Simulation summary

## ordered Sc2Se0.5S2.5 (space group C2/m)
r²SCAN results
1D u_rms(Sc) at 0 K: 0.048 angstrom
1D u_rms(Se) at 0 K: 0.040 angstrom
1D u_rms(S) at 0 K: 0.053 angstrom

## Cr(BF4)F (space group C2/c)
HSE06 results
clamped-ion dielectric permittivity ε(∞): 1.87
index of refraction (n): 1.37
birefringence: 0.044
sub-gap reflectivity R: 0.024
high-frequency polarizability α∞: 5.17 Å³ per formula unit

## LuB2C2 (space group P4/mbm)
HSE06 with spin–orbit coupling results
σaa/τ at zero doping and T = 300 K: 650 ×10¹⁸ per Ω m s
σaa/τ at zero doping and T = 600 K: 650 ×10¹⁸ per Ω m s
σaa/τ at zero doping and T = 900 K: 650 ×10¹⁸ per Ω m s
intrinsic σ/τ along c at 300 K: 590 ×10¹⁸ per Ω m s
intrinsic σ/τ along c at 600 K: 590 ×10¹⁸ per Ω m s
intrinsic σ/τ along c at 900 K: 600 ×10¹⁸ per Ω m s

## GeTeSe (space group Immm)
r²SCAN with spin–orbit coupling results
remark: The undoped crystal's own electrons and holes change the coefficient by 10 μV/K or more up to 10²¹ per cm³ at 300 K, up to 10²¹ at 600 K and up to 10²¹ at 900 K, and the second set's often at heavier doping and lower temperature too. Those values hang on the overlap, and on giving electrons and holes the same relaxation time. r2SCAN can close a real gap
intrinsic Saa(300 K): 18 uV/K
intrinsic Saa(600 K): 31 uV/K
intrinsic Saa(900 K): 38 uV/K
Seebeck coefficient along b at zero doping and T = 300 K: -18 uV/K
Seebeck coefficient along b at zero doping and T = 600 K: -34 uV/K
Seebeck coefficient along b at zero doping and T = 900 K: -50 uV/K

## Li6Si2O7 (space group P-421m)
r²SCAN results
highest electromechanical coupling k² in the thickness-shear mode: 0.0 %
highest e31,f under substrate clamping: 0.01 C/m²
highest piezoelectric harvester figure of merit: 0 GPa

## MgCaBaAs2 (space group Cmc21), absolute temperature 600 K
r²SCAN+rVV10 results
median phonon mean free path for heat conduction: 13 nm
median phonon group velocity (heat-carrying modes): 2.2 km/s
thermal-conductivity-weighted median phonon lifetime: 5.5 ps

## InMoO4 (space group Cmmm), at 300 K
r²SCAN+U results
frequency at 50% cumulative lattice thermal conductivity for 100 nm grains: 130 cm-1
frequency at 90% cumulative lattice thermal conductivity for 100 nm grains: 273 cm-1

## ScAuGe (space group F-43m)
r²SCAN results
Fröhlich α (electrons): 0.059
polaronic binding energy of a conduction electron: 1.6 meV
polaron-renormalized electron effective mass: 0.66 mₑ
hole Fröhlich coupling constant: 0.048
hole-polaron binding energy Eb: 1.3 meV
polaronic hole mass: 0.49 mₑ